Formula; Symmetry; System; Functional; Relative Si-p weight at the valence band edge of the isolated layer [%]; Te s-projected share of the highest occupied states of the isolated monolayer [%]; Relative Te-p weight at the valence band edge of the isolated layer [%]; Bi s contribution to the monolayer conduction band minimum [%]; Bi p-projected share of the lowest unoccupied states of the isolated monolayer [%]; Sb s contribution to the monolayer conduction band minimum [%]
BiSbSi2Te6; No. 146; orbitals: Bi Sb Si Te; r²SCAN+rVV10; 1; 0.00; 82; 0.00; 22; 0.00